Simulation summary

Q: What does HSE06 give for Mg2La3Sb3O14 (#166)?
A: The theoretical band gap is 4.64 eV.

Q: What does r2SCAN give for GaCoMg (#47)?
A: The reflectance (450 nm) is 44 %, the reflectance (550 nm) is 53 %, the reflectance (633 nm) is 57 % and the reflectance (650 nm) is 57 %.